Computed values

perovskite BaZrO3 with 1 La for Ba and 1 K for Ba in 8 formula units, lowest arrangement found, stress-free, space group P-4m2 by GGA-PBEsol (remark: not checked against measurements) → lowest zone-center optical phonon (40-atom cell, no LO-TO splitting) 40 cm-1, highest zone-center optical phonon (40-atom cell, no LO-TO splitting) 786 cm-1
(001)-oriented BaTiO₃/BaSnO₃ perovskite superlattice, 3:1 layering, zero stress, Amm2 by GGA-PBEsol (remark: not checked against measurements) → lowest zone-center optical phonon (40-atom cell, no LO-TO splitting) 30 cm-1, highest zone-center optical phonon (40-atom cell, no LO-TO splitting) 780 cm-1
La/Li-substituted CaTiO₃ in the perovskite structure (1 Ca-site La and 1 Ca-site Li per 8 f.u.), lowest in energy of the configurations tested, no applied stress, space group Pm by GGA-PBEsol (remark: not checked against measurements) → lowest zone-center optical phonon (40-atom cell, no LO-TO splitting) 88 cm-1, highest zone-center optical phonon (40-atom cell, no LO-TO splitting) 802 cm-1
anatase TiO₂:B,H (1 B replacing Ti, 1 interstitial H, 16-formula-unit cell), most stable of the configurations tested, unstressed, P1 space group by GGA-PBEsol (remark: not checked against measurements) → lowest zone-center optical phonon (49-atom cell, no LO-TO splitting) 66 cm-1, highest zone-center optical phonon (49-atom cell, no LO-TO splitting) 2671 cm-1